Calculated properties

adsorbate-free Co (0001) facet, surface Co atom (bonded to 9 Co, and to O of the adsorbate; 0.2 Å above the adsorbate-free surface's top heavy atom) beside intact adsorbed MeSO3H, adsorbate coverage of 1.19 per nm²; r2SCAN+rVV10 (remark: at best metastable, as a reacted form is lower); shortest Co–Co bond: 2.48 Å; longest Co-Co bond distance: 2.51 Å; substrate–adsorbate bond distance d(Co–O): 2.10 Å